Calculated properties

Calculations on a neutral Bi vacancy (4-fold site) in a sheet of Bi2OSe2 (20-atom cell) with DFT (r2SCAN) (remark: doubtful) yield a workfunction of 5.58 eV.
With optB88-vdW, we obtain for the (100) surface of orthorhombic PtSi (Pnma) (11.1 Å film) a workfunction of 5.03 eV. Experimentally, PtSi (Pnma) has a work function of 4.97 eV.